DFT results

monolayer GaSe-type AlS on a polar monolayer of α-In2Se3, 2×2 on √3×√3 cells, rotated by 30°, the polar layer strained to fit, the polar layer's dipole towards GaSe-type AlS, which lies on its fourfold side by rev-vdW-DF2 with spin-orbit coupling (remark: not checked against measurements) => valence band maximum relative to the vacuum above (at 0.50 of the way from Γ to K in the supercell's folded zone) -5.346 eV, layer-projected weight of the valence band maximum (VBM) on layer 1 from the bottom 100 %, layer-projected weight of the valence band maximum (VBM) on layer 2 from the bottom 0.00 %, lowest conduction band energy (at Γ of the folded supercell zone) minus the top vacuum energy -4.606 eV, projected weight of the lowest-energy conduction band state on layer 1 from the bottom 95 %, projected weight of the lowest-energy conduction band state on layer 2 from the bottom 5 %
heavily doped InGaZnO4 (R3m) in which 3.1×10²¹ tin atoms per cm³ replace 25% of the indium atoms, layered Ga/Zn ordering, periodically repeated neutral impurities, r2SCAN lattice of the pure host crystal, spin-orbit coupling not included by HSE06 on r2SCAN geometries (remark: not checked against measurements) => band velocity at EF normalised to the undoped value after correction for band folding by the dopant array 1.05, Bloch character of the unfolded band at the Fermi energy 93 %, Sn contribution to the band at the Fermi level 11 %, projected weight of the undoped band on the atom to be replaced, at the Fermi surface 5.7 %
a-Si3N4 with 4.3 NH2/nm² and 4.3 NH/nm², reaction [CH3O3S]* + MoCl5 → Cl* + [CH3O3S]MoCl4 at a full inhibitor layer of methanesulfonic acid (bound by MeSO3H + NH2* → CH3SO3* + NH3; 3.4 per nm²), less one molecule per cell,, A = 1.16 nm² per cell by rev-vdW-DF2//r2SCAN+rVV10 (remark: not checked against measurements; its edge-sharing tetrahedra may be unusually reactive; one patch of a glass that a learned potential made; the slab has a lower form) => ΔE_rxn (separated reactants → adsorbed products) -0.07 eV, reaction energy between isolated reactants and isolated products 0.42 eV
interstitial Ni in amorphous CaMgSi2O6, net charge +2, Fermi energy at midgap, cell average over ground-state sites by PBEsol on r2SCAN geometries (remark: not checked against measurements; a learned potential made the glass) => formation energy in the Ni-rich limit (bulk Ni reference) 2.50 eV, solution energy with a gas-phase Ni atom as reference -2.96 eV
pair of neutral Ni and Rh atoms in vacuum, lowest state found, impact parameter b = 0, vs. Ecm by scalar-relativistic r2SCAN (remark: not checked against measurements) => minimum internuclear distance at a collision energy of 1 eV 1.677 Å, minimum internuclear distance at a collision energy of 3 eV 1.604 Å, minimum internuclear distance at a collision energy of 10 eV 1.456 Å, minimum internuclear distance at a collision energy of 30 eV 1.266 Å, minimum internuclear distance at a collision energy of 100 eV 1.030 Å, minimum internuclear distance at a collision energy of 300 eV 0.812 Å
α-aluminum(III) oxide, point defect Ir(Al), total magnetization (μB): 2 for q = +2, 1 for q = +1 by DFT-HSE06 (remark: from an extrapolated curve; such barriers missed their lab check, and real ones can be far lower) => classical activation energy for hole capture at charge +1, from the CC diagram 0.01 eV
hydroxylated (-111) surface of monoclinic ZrO2, with 4.5 bridging OH groups per nm², reaction O-H* + MoO2Cl2 → O-MoO2Cl* + HCl at a full inhibitor layer of bis(dimethylamino)dimethylsilane (bound by SiMe2(NMe2)2 + H* → SiC4H12N* + C2H7N; 2.3 per nm²), A = 1.33 nm² per cell by r2SCAN+rVV10 (remark: not checked against measurements; an unconfirmed saddle; the reference layer relaxed to a lower form) => energy of the transition state with respect to the separated reactants 1.41 eV, surface reaction barrier starting from the adsorbed state 1.76 eV, transition-state destabilization by the inhibitor (positive if raised), inhibited minus uninhibited surface at their respective best sites 3.58 eV
CH3CHCH adsorbed on Si-terminated tetragonal MoSi2(112) by rev-vdW-DF2 => adsorbate net charge from Bader charge analysis -0.67 e, change in work function due to adsorption of one adsorbate per 1.24 nm² -0.34 eV, largest harmonic frequency of the adsorbed species 3023 cm-1